DFT results

Q: What does transition-state theory on rev-vdW-DF2//r2SCAN+rVV10 give for the reaction O-H* + SiH3Cl → O-SiH3* + HCl on methylated a-SiO2 representing SiOCH, with surface densities of 2.8 nm⁻² for Si-CH3 and 1.4 nm⁻² for OH (in-plane cell area 1.45 nm², pressure of the gas 10 Pa) (remark: this method missed its lab check on sticking probabilities; one patch of a glass that a learned potential made; the slab may have a lower form)?
A: The lg(r_net / s⁻¹) per site, competing pathways excluded, T = 150 °C is -8.1, the lg(r_net / s⁻¹) per site, competing pathways excluded, T = 250 °C is -6.5, the lg(r_net / s⁻¹) per site, competing pathways excluded, T = 350 °C is -5.4 and the lg(r_net / s⁻¹) per site, competing pathways excluded, T = 450 °C is -4.5.